According to r2SCAN meta-GGA, the (105) facet of Ca-La-Pd compound Ca₄LaPd₃ [I4/mcm] (remark: perhaps lowered by a distortion) has a specific surface energy of 0.67 J/m².
According to r2SCAN meta-GGA, the (301) surface of Cu17SiP9 [I-4m2] has a specific surface energy of 0.71 J/m².
According to r2SCAN+U, the (11̄1) facet of nickel chromium oxide (Ni₈Cr₂O₁₁) [P1̄] has a specific surface energy of 1.77 J/m².
At the r2SCAN meta-GGA level, the (010) surface of NaCoMnO4 [Pmmn] (another cut) shows a specific surface energy of 0.69 J/m².
At the r2SCAN meta-GGA level, the (103) facet of strontium platinum germanide (SrPt₅Ge₂) [Immm] shows a specific surface energy of 1.07 J/m².
At the r2SCAN+rVV10 level, the (101) facet of zinc indium tin antimonide (ZnIn₂SnSb₄) [I4̄2m] shows a specific surface energy of 0.72 J/m².
At the r2SCAN+rVV10 level, the (0001) facet of Mg-Ir-Ga compound Mg₂IrGa [P6₃/mmc] shows a specific surface energy of 1.05 J/m².
At the r2SCAN+rVV10 level, the (102) facet of calcium beryllium arsenide (CaBe₂As₂) [Pnma] shows a specific surface energy of 0.86 J/m².